Simulation summary

With transition-state theory on optB88-vdW//r2SCAN+rVV10, we obtain for the reaction O-H* + Ru(tmm)(CO)3 → O-Ru(CO)3(tmm·H)* (Ru(tmm)(CO)3 = tricarbonyl(trimethylenemethane)ruthenium) at a full inhibitor layer of bis(dimethylamino)dimethylsilane (bound by SiMe2(NMe2)2 + H* → SiC4H12N* + C2H7N; 1.8 per nm²) on a-Al2O3 slab with 7.2 surface OH per nm² (at a gas pressure of 10 Pa, in a 1.11 nm² simulation cell) (remark: not checked against measurements; an unconfirmed saddle; one patch of a glass that a learned potential made; the product can fall back, so it assumes a further step that takes 1 s; the slab has a lower form; with estimated vibrations) a log10 of the net rate per site in s⁻¹, ignoring competing reactions (150 °C) of -20.9, a log10 of the net rate per site in s⁻¹, ignoring competing reactions (250 °C) of -19.6 and a log10 of the net rate per site in s⁻¹, ignoring competing reactions (350 °C) of -18.7.